DFT results

a bilayer of PtSSe (S-Pt-Se from the bottom) on PtSSe (Se-Pt-S from the bottom) in AcB BaC stacking (sites lettered from the bottom, anions in capitals) was studied in optB86b-vdW (remark: not checked against measurements; sensitive to the choice of valence shells), where its energy relative to AcB CbA stacking equals 85.99 meV per unit cell and its interlayer spacing between the facing atomic planes equals 3.569 Å.